Calculated properties

1. La2W2O9 (P-1): DFT-r2SCAN K0 103 GPa
2. vanadium selenide V₅Se₄ (C2/m, No. 12): r2SCAN, from the Fermi surface mean free-carrier plasma frequency ωpl 0.26 eV
3. copper manganese oxide CuMn₂O₅ (C2/c, No. 15): r2SCAN+U magnetic moment per atom 0.62 Bohr magnetons per atom
4. orthorhombic SmCoO₃: DFT-r2SCAN (remark: 4f levels left out) calculated min. direct gap 0.89 eV
5. Ba2TiSi2O8 (P4bm): r2SCAN+U piezoelectric d coefficient for hydrostatic loading 5.6 pC/N, lowest eigenvalue of the piezoelectric strain tensor d_3jk (field along polar axis 3) -1.0 pC/N, highest piezoelectric charge constant in shear 46.3 pC/N, max. thickness-shear k² 26.9 %
6. Fe-Co compound Fe₂Co₅ (C2/m, No. 12): DFT-r2SCAN formation energy -0.12 eV atom⁻¹
7. SmVO4 (I41/amd): DFT-r2SCAN a-axis lattice thermal conductivity at 300 K (r2SCAN, phonon BTE) 8.20 W m-1 K-1, lattice thermal conductivity along the b axis at 300 K (BTE, r2SCAN) 8.20 W m-1 K-1, κL,c(300 K) from DFT (r2SCAN) + phonon BTE 10.43 W m-1 K-1, cutoff MFP giving half of the total lattice thermal conductivity at 300 K by the BTE with the r2SCAN meta-GGA 43.4 nm, Tr(κL)/3 of the isotopically pure material at 300 K (BTE, r2SCAN functional) 9.04 W m-1 K-1, four-phonon scattering rate of heat-carrying phonons normalized to their total rate at 300 K (Boltzmann equation, r2SCAN functional) 6.3 %
8. AgCuInGaTe₄ (I4̄, No. 82): Boltzmann equation in r2SCAN+rVV10 ratio of coherence conductivity κc to total lattice thermal conductivity κL at 300 K (BTE with the r2SCAN functional) 2.39 %, r2SCAN Boltzmann-transport lattice thermal conductivity anisotropy (highest/lowest direction) at 300 K 1.08, smallest principal value of the lattice thermal conductivity tensor at 300 K from the Boltzmann transport equation with r²SCAN 3.34 W m-1 K-1, mean phonon Γ/ω (r2SCAN+vdW, 300 K) 2.0 %, average lattice thermal conductivity at 300 K from the Boltzmann transport equation with r2SCAN 3.51 W m-1 K-1
9. potassium tin antimonide KSnSb (P6₃mc, No. 186): r2SCAN's bands fitted to HSE06's (with spin-orbit coupling) band gap used in the calculation (HSE06 with spin-orbit coupling) 0.65 eV
10. pyrochlore Lu₂Sn₂O₇: DFT-HSE06 calculated band gap 4.40 eV
11. alpha-Al2O3 (R-3c): r2SCANh optical dielectric constant 3.00, wavenumber of the lowest optical phonon at the Γ point 311 1/cm, highest optical phonon frequency for q → 0 including the nonanalytic term 918 1/cm; vs lab value: electronic permittivity = 3.071 (sapphire, single crystal, extrapolated from visible refractive index, refractive index dispersion)
12. Sr-Pt-Ga compound Sr₂PtGa (R3m, No. 160): DFT-r2SCAN K0 25 GPa
13. Sc-Zn compound Sc₄Zn (I4/mmm, No. 139): DFT-r2SCAN formation energy -0.12 eV atom⁻¹
14. bismuth iron gallium oxide Bi₂FeGaO₆ (R3, No. 146): r2SCAN+U K0 112 GPa
15. Ni₄(PO₄)₃ (P2₁/c, No. 14): r2SCAN+U (remark: the magnetic order is undecided) magnetic moment per atom 0.16 Bohr magnetons per atom
16. GaVF6 (R-3): r2SCAN+U average volume per atom 12.0 Å³/atom
17. TmRh6Si4 (P-6m2), (10-10) surface: DFT-r2SCAN surface energy σ 2.31 J/m^2
18. LaPdCuSi2 (I-4m2): DFT-r2SCAN width of the spectral range with hyperbolic behavior 0.00 eV, C* 2, lightness L* 71.8, a* value 0.00, CIELAB b* 2, smallest eigenvalue of the plasma frequency tensor 4.95 eV
19. barium rhodium boride BaRh₂B₂ (I4/mmm, No. 139): DFT-r2SCAN ρ(300 K) for 8 nm × 8 nm wire (r2SCAN, SOC-corrected where applicable) 38.1 uOhm cm, τ_Drude (300 K, r2SCAN, SOC-corrected where applicable) 20.0 fs, phonon-limited resistivity at 77 K from the Ziman formula (r2SCAN, including any spin-orbit correction) 2.82 uOhm cm, ħω_p (r2SCAN, incl. any SOC correction) 3.13 eV, (1/ρ)(dρ/dT) of the phonon-limited resistivity at 300 K in r2SCAN with any SOC correction 0.428 % per K, maximum-to-minimum directional resistivity ratio 2.38
20. Zn₃TeSe₂ (331̄) (Cc, No. 9): DFT-r2SCAN surface energy σ 0.37 J/m^2
21. β-NbON, temperature: 300, grain: 20, mass of: Nb, mass: 180.9: Boltzmann equation in the hybrid HSE06, with Nb's mass set to 180.9 average lattice thermal conductivity at 300 K from the Boltzmann transport equation (HSE06, mass of one element changed) 20.07 W m-1 K-1, lattice thermal conductivity along the most conductive direction at 300 K from the Boltzmann transport equation (HSE06, atomic mass of one element changed) 20.88 W m-1 K-1, lattice thermal conductivity along the least conductive direction at 300 K (BTE, HSE06, atomic mass of one element changed) 19.18 W m-1 K-1, ratio of maximum to minimum directional lattice thermal conductivity at 300 K from the Boltzmann transport equation with HSE06 and a modified atomic mass for one element 1.09, average κL without isotope scattering at 300 K (HSE06 BTE, one element's mass modified) 20.08 W m-1 K-1, HSE06-BTE average phonon linewidth normalized by frequency at 300 K with mass substitution on one element 0.95 %
22. terbium manganese iodide Tb₇MnI₁₂ (R3̄, No. 148), (101̄0) surface: DFT-r2SCAN surface energy σ 0.16 J/m^2
23. Sc3AsS2 (Immm), spin-orbit: if heavy: DFT-r2SCAN ρ(300 K) for 8 nm × 8 nm wire (r2SCAN, SOC-corrected where applicable) 30.8 uOhm cm
24. cerium platinum silicide CePt₃Si (P4mm, No. 99): DFT-r2SCAN formation energy -1.15 eV atom⁻¹